Calculations on wurtzite AlN with P on 4.17% of the anion sites (stress-free, Al48P2N46 cell, single domain) with DFT (LDA) (remark: not checked against measurements) yield an e33 piezoelectric coefficient of 1.65 C/m², an e31 piezoelectric coefficient of -0.60 C/m², an e15 piezoelectric coefficient of -0.34 C/m² and an effective piezoelectric stress coefficient e31,f of a clamped film of -1.09 C/m².
Calculations on chlorine atoms randomly occupying nitrogen lattice sites in tantalum nitride TaN (#187) (24% of N sites, equivalent to 11.8 per 100 total lattice sites, no thermal vibrations, isotropic average) with PBEsol + Kubo-Greenwood (remark: not checked against measurements; over 15% unsure, as the sampled cells differ; unreliable and perhaps mostly an artifact, as the method gives even the perfect crystal a sizable resistivity; the host has few or slow carriers, so it may be off severalfold; the lattice partly rebuilt itself on relaxing; a cell changed shape, which a film might not allow; not fully relaxed) yield a ρ_res of 216 μΩ cm and a specific residual resistivity of the defects ρ_0/c of 18 μΩ cm per % of sites.
With one-shot HSE06 on r²SCAN+rVV10 orbitals and geometries, we obtain for the 4-cation-layer free-standing (111) slab of cubic P-43m HfO2 (pristine surface, fixed symmetry) (remark: not checked against measurements; keeps its phase only while its symmetry is held; the k-mesh can miss a band edge) an ionization energy of the surface with the higher vacuum level of 7.84 eV, an ionisation energy I measured to the lower of the slab's two vacuum levels of 7.79 eV, a higher-vacuum-level-side electron affinity of 2.10 eV, an electron affinity relative to the lower of the film's two vacuum levels of 2.05 eV and a theoretical electronic band gap (counting any surface states) of 5.74 eV.
With r²SCAN-D4//ωB97X-D3(BJ), we obtain for the gas-phase protolysis Pt(CH3)3Cp + HCl → Pt(CH3)2CpCl + CH4 (remark: the same calculation in ωB97M-V missed its lab check on transition metals' reaction enthalpies) an enthalpy of reaction at 298 K of -75.8 kJ mol⁻¹.